Computed values

HSE predicts that Sc3GaN4 [C2/m] has a lattice constant a of 10.33 Å, a lattice constant b of 3.129 Å, a lattice constant c of 5.442 Å, a density of 4.985 g/cm³, a mean distance to the nearest neighbour of 2.189 Å and a β of the conventional cell of 99.20 °.
GGA-PBEsol gives sulfur at the oxygen position in Ca2BiSbO6 [R-3] (2.38% S-doped) a lattice constant a of 5.870 Å, a lattice constant c of 14.18 Å, a mean distance from the doped site to its nearest neighbour of 2.438 Å and a change in volume per atom of 0.904 %.
r²SCAN+D3(BJ) predicts that magnesium at the selenium position (site 1 of 2) in γ-gallium selenide [R3m] (sublattice concentration 1/14) has a lattice constant a of 3.752 Å, a lattice constant c of 23.41 Å, a mean distance from the doped site to its 3 nearest neighbours of 2.865 Å and a change in volume per atom of -3.032 %.
r²SCAN gives Ge5Si3C6 [P1] a lattice constant a of 3.239 Å, a lattice constant b of 4.748 Å and a lattice constant c of 11.98 Å.
r²SCAN gives Sb substituting for S in Sc2CS [P63/mmc] (1 in 8) a lattice constant a of 3.460 Å, a lattice constant c of 12.13 Å, a mean distance from the doped site to its 6 nearest neighbours of 2.791 Å and a change in volume per atom of 2.438 %.
r²SCAN predicts that Ti2GaSi2 [C2/m] has a lattice constant a of 8.155 Å, a lattice constant c of 3.699 Å, a density of 4.914 g/cm³, a mean distance to the nearest neighbour of 2.475 Å and a mean distance from Ti to its 8 nearest neighbours of 2.696 Å.
GGA-PBEsol predicts that gold at the rhodium position in RhCo3 [Pm-3m] (sublattice concentration 1/8) has a lattice constant a of 3.579 Å, a mean distance from the doped site to its 12 nearest neighbours of 2.564 Å and a change in volume per atom of 0.842 %.
r²SCAN gives Zr2TiVC4 [R3m] a lattice constant a of 3.178 Å and a lattice constant c of 30.91 Å.
r²SCAN predicts that gallium at the copper position in stannite copper cadmium germanium selenide (sublattice concentration 1/8) has a lattice constant a of 5.812 Å, a lattice constant c of 11.30 Å, a mean distance from the doped site to its 4 nearest neighbours of 2.465 Å and a change in volume per atom of 3.209 %.
r²SCAN predicts that Ta2TiSiC4 [P3m1] has a lattice constant a of 3.289 Å and a lattice constant c of 11.05 Å.
r²SCAN predicts that Rb substituting for Ba (4-fold site) in Ba3YSb3 [C2/c] (1 in 12) has a lattice constant a of 10.69 Å, a lattice constant b of 13.71 Å, a lattice constant c of 8.637 Å, a mean distance from the doped site to its 4 nearest neighbours of 3.636 Å and a change in volume per atom of 0.180 %.
r²SCAN predicts that manganese at the germanium position in stannite-type Cu2ZnGeTe4 (sublattice concentration 1/4) has a lattice constant a of 6.025 Å, a lattice constant c of 11.98 Å, a mean distance from the doped site to its 4 nearest neighbours of 2.661 Å and a change in volume per atom of -0.146 %.
r²SCAN predicts that Au2Al [I41/amd] has a lattice constant a of 2.997 Å and a lattice constant c of 23.02 Å.
HSE predicts that Li2Ba2SbBi [P-6m2] has a lattice constant a of 4.950 Å, a lattice constant c of 9.203 Å, a density of 5.265 g/cm³, a mean distance to the nearest neighbour of 3.123 Å and a shortest distance between two atoms of 2.858 Å.
GGA-PBEsol gives Mn6FePt [P4/mmm] (remark: doubtful: the cells may be in different spin or electronic states, so their differences needn't come from the stated change) a lattice constant a of 3.580 Å and a lattice constant c of 7.064 Å.
r²SCAN predicts that copper at the silver position (5-fold site) in Ba2Ag3GaAl4 [P-4m2] (6.67% Cu-doped) has a lattice constant a of 4.591 Å, a lattice constant c of 11.06 Å, a mean distance from the doped site to its 5 nearest neighbours of 2.522 Å and a change in volume per atom of -0.656 %.
r²SCAN predicts that P substituting for Te (next to 5 Pb and 1 Sn) in Pb6SnTe7 [R-3] (1 in 14) has a lattice constant a of 12.08 Å, a lattice constant c of 11.26 Å, a mean distance from the doped site to its 6 nearest neighbours of 2.975 Å and a change in volume per atom of -2.396 %.
r²SCAN predicts that aluminum at the nickel position in HfNbNiGe2 [C2/m] (sublattice concentration 1/6) has a lattice constant a of 9.782 Å, a lattice constant b of 3.871 Å, a lattice constant c of 9.511 Å, a mean distance from the doped site to its 4 nearest neighbours of 2.489 Å and a change in volume per atom of 1.195 %.
r²SCAN predicts that P substituting for Se in Pd3Tl2Se2 [R-3m] (1 in 8) has a lattice constant a of 5.827 Å, a lattice constant c of 15.03 Å, a mean distance from the doped site to its 3 nearest neighbours of 2.286 Å and a change in volume per atom of -1.021 %.
r²SCAN gives YMnFeGe2 [I-4m2] a lattice constant a of 3.974 Å, a lattice constant c of 10.95 Å, a density of 6.627 g/cm³, a mean distance to the nearest neighbour of 2.601 Å and a shortest distance between two atoms of 2.483 Å.
r²SCAN gives copper at the silver position in Mo5Ag2 [I4/mmm] (sublattice concentration 1/10) a lattice constant a of 3.157 Å, a lattice constant c of 22.56 Å, a mean distance from the doped site to its 14 nearest neighbours of 2.936 Å and a change in volume per atom of -1.026 %.
GGA-PBEsol predicts that gadolinium at the zirconium position in t-zirconia (sublattice concentration 1/8) has a lattice constant a of 3.622 Å, a lattice constant c of 5.174 Å, a mean distance from the doped site to its 4 nearest neighbours of 2.284 Å and a change in volume per atom of 2.038 %.
r²SCAN predicts that palladium at the rhodium position (site 4 of 4) in W2Rh9Zn [P4/mmm] (5.56% Pd-doped) has a lattice constant a of 3.828 Å, a lattice constant c of 11.48 Å, a mean distance from the doped site to its 12 nearest neighbours of 2.712 Å and a change in volume per atom of 0.261 %.
r²SCAN predicts that HfTi6Sn4 [R-3m] has a lattice constant a of 5.693 Å and a lattice constant c of 22.48 Å.
HSE predicts that rhodium at the magnesium position in wurtzite magnesium telluride (sublattice concentration 1/18) has a lattice constant a of 4.565 Å, a lattice constant c of 7.431 Å, a mean distance from the doped site to its 4 nearest neighbours of 2.695 Å and a change in volume per atom of -0.709 %.
r²SCAN gives Mg3ZnGa4 [Immm] a lattice constant a of 3.097 Å, a lattice constant b of 5.520 Å, a lattice constant c of 17.38 Å, a density of 4.665 g/cm³, a mean distance to the nearest neighbour of 2.673 Å and a shortest distance between two atoms of 2.553 Å.
r²SCAN predicts that iron at the iridium position in IrCoSi [P4/nmm] (sublattice concentration 1/8) (remark: doubtful: the cells may be in different spin or electronic states, so their differences needn't come from the stated change) has a lattice constant a of 3.554 Å, a lattice constant c of 5.847 Å, a mean distance from the doped site to its 9 nearest neighbours of 2.588 Å and a change in volume per atom of 1.187 %.
r²SCAN predicts that hydrogen at the oxygen position in wurtzite zinc oxide [P6_3mc] (sublattice concentration 1/24) has a lattice constant a of 3.234 Å, a lattice constant c of 5.245 Å, a mean distance from the doped site to its 4 nearest neighbours of 2.066 Å and a change in volume per atom of 0.559 %.
r²SCAN predicts that lithium at the silver position in Ag4In [I4/m] (3.12% Li-doped) has a lattice constant a of 6.538 Å, a lattice constant c of 4.226 Å, a mean distance from the doped site to its 12 nearest neighbours of 2.926 Å and a change in volume per atom of -0.410 %.
r²SCAN gives Y5Sc4In4 [I4/m] a lattice constant a of 12.25 Å, a lattice constant c of 4.754 Å, a density of 5.044 g/cm³, a mean distance to the nearest neighbour of 3.092 Å and a shortest distance between two atoms of 3.017 Å.
r²SCAN gives Cd substituting for In (6-fold site) in InSe [Pmmn] (1 in 12) a lattice constant a of 4.080 Å, a lattice constant b of 14.95 Å, a lattice constant c of 5.542 Å, a mean distance from the doped site to its 6 nearest neighbours of 3.020 Å and a change in volume per atom of 0.411 %.
HSE gives SnZrCl6 [R-3] a lattice constant a of 6.657 Å and a lattice constant c of 18.24 Å.